According to r²SCAN, C on Si's site with added H near the interface of nitrided SiO2 on the polar faces of 4H-SiC (3.2 Å into the 4H-SiC from interface 1 (4H-SiC Si face (0001), SiO2 nitrided)) (remark: one site in one model; the passivant doesn't stay bonded at the defect; this method missed its lab check) has a C–H separation at charge state +1 of 1.108 Å, a carbon–hydrogen harmonic stretching wavenumber, charge state +1 of 2847 cm-1, an anharmonic C-H stretch wavenumber, charge state +1 of 2670 cm-1, a harmonic C–D stretching frequency, charge state +1 of 2090 cm-1 and a C-D stretch frequency including anharmonicity, defect charge +1 of 1996 cm-1.